DFT results

According to r²SCAN, Sc 2p core-level photoemission in YScO$_3$ (Pnma) (reference: scandium, in space group 194) has an electron binding energy with the valence band edge E$_v$ taken as zero of 398.06 eV, a binding energy shift ΔE$_B$ of -0.24 eV, an initial-state component of the XPS chemical shift of -2.93 eV and a relaxation contribution to the binding energy shift of 2.69 eV.

According to HSE06 + SOC, BaTaO$_2$N (P4/mmm) has a n$_i$ at 900 K of 1.2e+16 cm^-3.

According to r²SCAN, YOF (Fddd) has an E_above_hull of 64 meV atom⁻¹, an E$_{coh}$ per atom of 6.76 eV atom⁻¹ and a D$_{calc}$ of 4.77 g/cm3. In the lab, YOF (rhombohedral, R-3m) shows a density of 5.23 g/cm³ (powder, X-ray density, X-ray diffraction).

At the r²SCAN level, LuAgSn (P$\bar{6}$2m) shows a λ$_e$-ph of 0.12, a share of the total EPC constant due to the three lowest-frequency phonon branches of 21 %, a superconducting T$_c$ of 0.00 K, a superconducting critical temperature T$_c$ (anisotropic calculation) of 0.00 K, a phonon-enhanced Sommerfeld coefficient of 0.99 mJ/(K² mol of formula units) and a N_↑(E$_F$) + N_↓(E$_F$) of 0.12 per eV per atom.

According to r2SCAN + SOC, ZnInAsTe (R3m) (remark: The undoped crystal's own electrons and holes change the coefficient by 10 μV/K or more up to 10¹⁸ per cm³ at 600 K and up to 10¹⁹ at 900 K, and the second set's often at heavier doping and lower temperature too. Those values hang on the gap, and on giving electrons and holes the same relaxation time. r2SCAN usually makes a gap too narrow. HSE06 gives these bands a gap of 0.81 eV) has a n$_i$ at 300 K of 1.4e+14 cm^-3, a n$_i$ at 600 K of 5.5e+16 cm^-3 and a n$_i$ at 900 K of 5.7e+17 cm^-3.

According to PBEsol + SOC, Pt$_2$CuAl (P4/mmm) has a plasma energy ħω_p along a of 3.4 eV and a c-axis plasma frequency of 4.6 eV.

According to r²SCAN, Li$_2$SeO$_4$ (R$\bar{3}$) (at 600 K) has a phononic part of the thermal conductivity for heat flow along the crystallographic a axis of 1.9 W/m·K, a κ$_L$ along b of 1.9 W/m·K and a lattice thermal conductivity κ$_l$ in the c direction of 2.8 W/m·K.

At the r2SCAN+rVV10 level, Sn$_3$TeSe$_8$ (R$\bar{3}$m) (at 300 K) shows a phononic part of the thermal conductivity for heat flow along the crystallographic a axis of 5.8 W/m·K, a κ$_L$ along b of 5.8 W/m·K and a lattice thermal conductivity κ$_l$ in the c direction of 1.2 W/m·K.

According to HSE06 + SOC, holes in MgAsS$_3$ (C2/m) has a Seebeck coefficient S at T = 300 K and doping concentration 1e+18 cm⁻³ of 721 uV/K, a Seebeck coefficient S at T = 300 K and doping concentration 1e+19 cm⁻³ of 522 uV/K, a Seebeck coefficient S at T = 300 K and doping concentration 1e+20 cm⁻³ of 326 uV/K and a Seebeck coefficient S at T = 300 K and doping concentration 1e+21 cm⁻³ of 140 uV/K.

According to HSE06 + SOC, holes in Al(SO$_4$)F (C2/c) has a highest power factor normalised by the relaxation time at 300 K of 12 ×10¹⁰ W/(m K² s), a highest power factor normalised by the relaxation time at 600 K of 20 ×10¹⁰ W/(m K² s) and a highest power factor normalised by the relaxation time at 900 K of 24 ×10¹⁰ W/(m K² s).

According to r²SCAN, YNiO$_3$ (Pnma) has a V/N of 10.5 A^3/atom.

At the r2SCAN+rVV10 level, BaYCuTe3 (Cmcm) (at 300 K) shows a median group velocity of heat-carrying phonons along the direction of highest thermal conductivity of 1.4 km s⁻¹ and a median τ of heat-carrying phonons along the κ$_{max}$ direction of 10 ps.